compound, symmetry, case, method, remark, result
SrY3Zn4, P4/mmm, "neutral Sr-on-Y antisite (site 1 of 3), 32-atom cell, from the pure elements", r²SCAN, -, formation energy 0.62 eV
Ru₅Sn₇, #107, "Bi_{Sn} center (site 3 of 3), 14.3% Bi", LAK, "doubtful: the average over energy may be far from the value at the Fermi level itself, and can even change the other way", density of states within about 0.4 eV of the Fermi level 0.619 states/eV per atom
GdO₄Sr₂, #55, "(010)-oriented surface, 10.0 Å film", r²SCAN, -, calculated band gap 0.00 eV
NiAu4Sn10, R-3m, -, MACE-MPA-0 (machine-learned potential), -, shear modulus (Hill average) 11.94 GPa; Young's modulus (Hill average) 33.88 GPa; elastic constant C11 86.86 GPa; elastic constant C12 59.81 GPa; elastic constant C13 65.04 GPa; elastic constant C33 75.25 GPa
AgCeSi₂, #63, -, vdW-DF2, -, density of states within about 0.2 eV of the Fermi level 1.445 states/eV per atom; spin polarisation near the Fermi level 45.25 %; largest spin moment on one atom 0.437 μB
CoMo₂NiSi₂, #160, -, PET-OMat-S (machine-learned potential), -, elastic constant C44 51.75 GPa; Poisson's ratio (Hill average) 0.381; longitudinal speed of sound in a polycrystal 5.829 km/s; transverse speed of sound in a polycrystal 2.552 km/s; elastic Debye temperature 352.9 K
A15 Mo₃Sn, -, "Ga_{Mo} center, 1 in 24", HSE, -, substitution energy 1.11 eV
Au₄Ga₂In, -, "(101̄1) thin film, about 11 Å thick (on the ordered crystal's own axes), with Sn for the outermost Ga", r²SCAN, -, work function 4.52 eV
Mg3Ga2O6, R3m, "neutral Mg vacancy (site 1 of 3), 33-atom cell, from the pure elements", r²SCAN, -, formation energy 9.47 eV
SnTe, P63/mmc, "(10-10) surface, 11.2 Å film", GGA-PBEsol, -, density of states within about 0.2 eV of the Fermi level 0.190 states/eV per atom
Mo3Zn, Pm-3n, "Cd substituting for Zn, 1 in 8", HSE, doubtful: the cell isn't fully relaxed, density of states within about 0.4 eV of the Fermi level 0.458 states/eV per atom
CdHg₂S₃, #36, -, Stillinger-Weber (force field), -, shear modulus (Hill average) 29.35 GPa; Young's modulus (Hill average) 76.66 GPa; Poisson's ratio (Hill average) 0.306; longitudinal speed of sound in a polycrystal 3.947 km/s; transverse speed of sound in a polycrystal 2.086 km/s; elastic Debye temperature 237.4 K
Nb₃Te, #223, -, HSE, -, density of states within about 0.4 eV of the Fermi level 0.418 states/eV per atom
RuCu3Al6, P3m1, -, GGA-PBEsol, -, density of states within about 0.4 eV of the Fermi level 0.221 states/eV per atom
PdSn₂Zr₆, #157, "In_{Sn} center, 1 in 6", HSE, -, density of states within about 0.4 eV of the Fermi level 0.674 states/eV per atom
AuSi₂SrZn, #119, -, r²SCAN, -, lattice constant a 4.314 Å; lattice constant c 10.35 Å; density 7.003 g/cm³; mean distance to the nearest neighbour 2.636 Å; shortest distance between two atoms 2.383 Å
C₄TaTiWZr, #8, -, HISS, -, calculated band gap 0.00 eV
Cu₂HgSe₄Si, #31, "Ti_{Hg} center, 1 in 4", r2SCAN+D3(BJ), -, net spin moment of the cell 1.928 μB; largest spin moment on one atom 1.524 μB
BaIn₃Zn, #107, "Bᵢ⁰ center, 25-atom cell, from the pure elements", LDA, doubtful: it includes the strain energy of another functional's geometry, formation energy 2.48 eV
Ti3Fe5RuSi3, Imm2, -, HSE, -, volume 11.5 Å³/atom
AlIn₂N₆Sc₃, #164, "V_{In}⁰ center, 36-atom cell", GGA-PBEsol, doubtful, net spin moment of the cell 0.212 μB; largest spin moment on one atom 0.031 μB
NiPd₃Pt₄, #12, "Ni_{Pt}⁰ center (next to 1 Ni, 7 Pd and 4 Pt), 32-atom cell", r²SCAN, -, mean outward shift of the defect site's first shell of neighbours -0.033 Å; largest shift of a host atom 0.052 Å
Nb5SnGe2, Fmmm, "neutral Sn interstitial, 32-atom cell, from the pure elements", BEEF-vdW, doubtful: it includes the strain energy of another functional's geometry, formation energy 5.45 eV
AlBaGe, #194, -, HSE03, -, density of states within about 0.4 eV of the Fermi level 0.438 states/eV per atom
LaRhSn₂, #63, "(100)-oriented surface, 11.3 Å film", r²SCAN, -, work function 3.76 eV
MgO₈Sn₃Zn, #8, "V_{Sn}⁰ center (site 2 of 2), 26-atom cell", PBE0, doubtful, calculated widest gap near the Fermi level 2.075 eV
Mn5Si3-type pentatitanium trisilicide, -, "Sb_{Si} center, 1 in 18", r²SCAN, -, density of states within about 0.4 eV of the Fermi level 0.659 states/eV per atom
Ga₂Sc₃Zn₇, #12, "(100)-oriented surface, 12.7 Å film", r²SCAN, -, density of states within about 0.2 eV of the Fermi level 0.630 states/eV per atom
Al₃GaP₂Sb₂, #8, -, GGA-PBEsol, -, longitudinal speed of sound in a polycrystal 5.433 km/s; transverse speed of sound in a polycrystal 3.062 km/s; elastic Debye temperature 349.6 K
AuBaCoP, #129, -, HSE, -, calculated band gap 0.00 eV
double perovskite Bi₂MnNiO₆, #14, "V_{Ni}⁰ center, 40-atom cell", GGA-PBEsol, -, net spin moment of the cell 16 μB; largest spin moment on one atom 2.424 μB
C₂CuNa, #123, "(110)-oriented surface, 13.1 Å film", HLE17, -, calculated band gap 2.42 eV